First-principles data

Formula	Symmetry	Method	Remark	Result
Sr3AuGa3Ge2	P-62m, No. 189	r²SCAN	-	bulk modulus 54 GPa
V4(P4O13)(PO4)(P2O7)	P-1, No. 2	r2SCAN+U	-	magnetisation 0.19 T
Sr3MoO6	C2/m, No. 12	r²SCAN	-	bulk over shear modulus 3.30; longitudinal sound speed 5.57 km/s; transverse sound speed 2.59 km/s; mean sound speed 2.92 km/s; Debye temperature 354 K; minimum lattice thermal conductivity 0.99 W/(m K)
Y3HfNi8	R3m, No. 160	r²SCAN	-	elastic constant (C11) 229 GPa; elastic constant (C12) 103 GPa; elastic constant (C13) 94.6 GPa; elastic constant (C33) 233 GPa; elastic constant (C44) 55.4 GPa; elastic constant (C14) -10.9 GPa
Ca5Sn	Cmmm, No. 65	r²SCAN	-	interband ε2 (0.5 eV) 27; interband ε2 (0.75 eV) 26; interband ε2 (1 eV) 27; interband ε2 (1.25 eV) 19; interband ε2 (1.5 eV) 19; interband ε2 (2 eV) 10
Na3Bi2ScTe6	C2/m	HSE	-	calculated band gap 2.03 eV
YCrOSe2	C2/m, No. 12	r²SCAN	-	bulk over shear modulus 1.86; longitudinal sound speed 5.39 km/s; transverse sound speed 3.02 km/s; mean sound speed 3.36 km/s; Debye temperature 384 K; minimum lattice thermal conductivity 0.94 W/(m K)
C16H36Ag2N4O5	C2, No. 5	r2SCAN+rVV10	-	elastic constant (C11) 31.6 GPa; elastic constant (C12) 10.5 GPa; elastic constant (C13) 12.2 GPa; elastic constant (C22) 19.6 GPa; elastic constant (C23) 8.9 GPa; elastic constant (C33) 16.1 GPa
Ca2RhPt3Si4	P-4m2, No. 115	r²SCAN	-	formation energy -1.04 eV per atom
Y3VO6	R-3	r2SCAN+U	-	mean Bader basin volume (Y) 12.8 Å³; mean Bader basin volume (V) 8.1 Å³; mean Bader basin volume (O) 14.9 Å³
Mn4ZnInC2	P-6m2, No. 187	r²SCAN	-	largest spin moment within a sphere 2.59 μB; mean spin splitting in the top 1 eV of filled states 0.022 eV; mean spin splitting in the bottom 1 eV of empty states 0.024 eV; largest spin polarisation of a current 0.0 %; best other order less best altermagnet 8.2 meV per magnetic atom
Y2AuZn4Ga3	P-4m2, No. 115	r²SCAN	metallic, and in good metals electrons carry most of the heat	bulk over shear modulus 2.25; longitudinal sound speed 4.36 km/s; transverse sound speed 2.30 km/s; mean sound speed 2.57 km/s; Debye temperature 291 K; minimum lattice thermal conductivity 0.72 W/(m K)